hybrid DFT (HSE06) predicts that a substitutional titanium impurity at the hafnium site (Ti_Hf) in o-hafnium dioxide (Pca2_1) (charge +2, spin 1, about C1 symmetry, nucleus: Hf with 7 O at 2.02 to 2.28 Å, 2.28 Å from the atom with the most spin) (remark: hardly checked against measurements for such a metal; a lower, rearranged state exists; the electron may be partly the host's own; the isotropic part lacks core polarization) has a ¹⁷⁷Hf isotropic hyperfine parameter a_iso of -6.89 MHz and a ¹⁷⁷Hf anisotropic hyperfine parameter b (A∥ = a + 2b) of -0.33 MHz.